hafnium rhodium arsenide HfRhAs (No. 62) by DFT (r2SCAN) -> D_calc 12.19 g/cc, energy above the lowest-energy combination of other phases 17 meV per atom, atomization energy per atom 5.95 eV per atom, N(E_F) 0.06 per eV per atom
Co3Sn7 (Im-3m) by DFT (r2SCAN) -> D_calc 8.69 g/cc, energy above the lowest-energy combination of other phases 123 meV per atom, atomization energy per atom 3.58 eV per atom, N(E_F) 0.32 per eV per atom
lutetium copper oxide LuCu2O4 (No. 88) by r²SCAN+U -> D_calc 8.24 g/cc, energy above the lowest-energy combination of other phases -34 meV per atom
NiGaTe2 (R-3m) by r²SCAN+rVV10 -> D_calc 6.93 g/cc, atomization energy per atom 3.53 eV per atom, N(E_F) 0.427 per eV per atom
Mg2BeO3 (Cmc21) by DFT (r2SCAN) -> D_calc 3.32 g/cc, energy above the lowest-energy combination of other phases 101 meV per atom, atomization energy per atom 5.50 eV per atom
ZnWN2 (R3m) by DFT (r2SCAN) -> D_calc 10.97 g/cc, energy above the lowest-energy combination of other phases 18 meV per atom, atomization energy per atom 5.18 eV per atom
Mg4Mn3Ga3 intermetallic (No. 194) by DFT (r2SCAN) -> D_calc 4.49 g/cc, energy above the lowest-energy combination of other phases -1 meV per atom, atomization energy per atom 2.67 eV per atom, N(E_F) 0.42 per eV per atom
Y3CuAs2O2 (No. 11) by r²SCAN+rVV10 -> D_calc 5.93 g/cc, energy above the lowest-energy combination of other phases 51 meV per atom, atomization energy per atom 5.98 eV per atom, N(E_F) 0.05 per eV per atom
Al2N (Pc) by DFT (r2SCAN) -> D_calc 2.99 g/cc, energy above the lowest-energy combination of other phases 74 meV per atom, atomization energy per atom 5.00 eV per atom, N(E_F) 0.12 per eV per atom
rubidium iron antimonide RbFe4Sb12 (No. 204) by DFT (r2SCAN) -> D_calc 7.35 g/cc, energy above the lowest-energy combination of other phases 55 meV per atom, atomization energy per atom 2.96 eV per atom, N(E_F) 0.36 per eV per atom
PdGaAl intermetallic (No. 166) by DFT (r2SCAN) -> D_calc 6.56 g/cc, energy above the lowest-energy combination of other phases 78 meV per atom, atomization energy per atom 4.05 eV per atom, N(E_F) 0.36 per eV per atom
NiScSe (P4/nmm) by r²SCAN+rVV10 -> D_calc 5.77 g/cc, energy above the lowest-energy combination of other phases 365 meV per atom, atomization energy per atom 4.87 eV per atom, N(E_F) 0.28 per eV per atom
Sr2ZnTl2Sn (P3m1) by DFT (r2SCAN) -> D_calc 7.32 g/cc, atomization energy per atom 2.55 eV per atom, N(E_F) 0.139 per eV per atom
Mn2CrSbS6 (No. 2) by r²SCAN+rVV10 -> D_calc 3.93 g/cc, energy above the lowest-energy combination of other phases 106 meV per atom, atomization energy per atom 3.91 eV per atom
Na5LiB6O12 (No. 5) by DFT (r2SCAN) -> D_calc 2.50 g/cc, energy above the lowest-energy combination of other phases 23 meV per atom, atomization energy per atom 5.69 eV per atom
Sr2LaY3Bi2Se12 (No. 7) by DFT (r2SCAN) -> D_calc 5.62 g/cc, atomization energy per atom 4.44 eV per atom
Sr2In3N2 (I4/mmm) by DFT (r2SCAN) -> D_calc 5.36 g/cc, energy above the lowest-energy combination of other phases 274 meV per atom, atomization energy per atom 3.21 eV per atom, N(E_F) 0.41 per eV per atom
ordered W0.5Mo1.5N3 (No. 8) by DFT (r2SCAN) -> D_calc 8.54 g/cc, energy above the lowest-energy combination of other phases -24 meV per atom, atomization energy per atom 5.92 eV per atom, N(E_F) 0.02 per eV per atom
MgB2O4 (No. 64) by DFT (r2SCAN) -> D_calc 3.32 g/cc, energy above the lowest-energy combination of other phases 133 meV per atom, atomization energy per atom 6.26 eV per atom
zirconium platinum germanide ZrPtGe (No. 216) by DFT (r2SCAN) -> D_calc 10.16 g/cc, energy above the lowest-energy combination of other phases -225 meV per atom, atomization energy per atom 6.20 eV per atom
bismuth copper nickel oxide BiCuNi2O6 (No. 146) by r²SCAN+U+rVV10 -> D_calc 7.58 g/cc, energy above the lowest-energy combination of other phases 26 meV per atom
SnN2O6 (No. 4) by r²SCAN+rVV10 -> D_calc 3.60 g/cc, energy above the lowest-energy combination of other phases 47 meV per atom, atomization energy per atom 4.11 eV per atom
NaSrNbVO6 (Fdd2) by DFT-PBEsol -> D_calc 5.03 g/cc, energy above the lowest-energy combination of other phases 32 meV per atom, N(E_F) 0.19 per eV per atom
TaAu2 (I4/mmm) by DFT (r2SCAN) -> D_calc 18.11 g/cc, energy above the lowest-energy combination of other phases 1 meV per atom, atomization energy per atom 5.03 eV per atom, N(E_F) 0.37 per eV per atom
strontium yttrium antimonide Sr3Y2Sb4 (No. 26) by r²SCAN+rVV10 -> D_calc 5.03 g/cc, energy above the lowest-energy combination of other phases 40 meV per atom, atomization energy per atom 4.14 eV per atom, N(E_F) 0.06 per eV per atom
yttrium gold oxide YAuO2 (No. 166) by DFT (r2SCAN) -> D_calc 8.00 g/cc, atomization energy per atom 5.75 eV per atom
erbium manganese boride ErMn3B2 (No. 191) by DFT (r2SCAN) -> D_calc 8.14 g/cc, energy above the lowest-energy combination of other phases 48 meV per atom, N(E_F) 0.54 per eV per atom
Ag3ZrNbS5 (P4mm) by r²SCAN+rVV10 -> D_calc 5.97 g/cc, energy above the lowest-energy combination of other phases 245 meV per atom, atomization energy per atom 4.47 eV per atom, N(E_F) 0.13 per eV per atom
SnWO5 (Pnna) by r²SCAN+rVV10 -> D_calc 7.76 g/cc, energy above the lowest-energy combination of other phases 107 meV per atom, atomization energy per atom 5.79 eV per atom
lanthanum iridium oxide LaIr2O6 (No. 162) by DFT (r2SCAN) -> D_calc 8.38 g/cc, energy above the lowest-energy combination of other phases 56 meV per atom, atomization energy per atom 5.57 eV per atom
silver copper aluminum oxide AgCuAl2O4 (No. 187) by DFT (r2SCAN) -> D_calc 5.74 g/cc, energy above the lowest-energy combination of other phases 27 meV per atom, atomization energy per atom 5.40 eV per atom
lanthanum aluminum arsenide LaAlAs2 (No. 14) by r²SCAN+rVV10 -> D_calc 4.94 g/cc, atomization energy per atom 4.61 eV per atom